{"compound": "a-InGaZnO (In:Ga:Zn = 2:1:3)", "system": "Zn atom (bonded to 4 O at 1.94 to 2.02 Å), defect-free quenched configuration #3", "method": "r2SCAN with semicore states", "remark": "such values missed their lab check; a learned potential made the glass", "⁶⁷Zn NQCC (C_Q) [MHz]": 22.4}